{"formula": "bare Ni(111) surface", "case": "0.62 nm² slab cell", "xc": "r2SCAN+rVV10", "φ [eV]": 4.94}
{"formula": "initially bare Ru(0001), after adsorbing 1.3 Cl per nm²", "case": "0.76 nm² cell", "xc": "r2SCAN+rVV10", "remark": "this method missed its lab check on level shifts", "φ [eV]": 5.03, "ΔWF vs. unmodified surface [eV]": -0.05}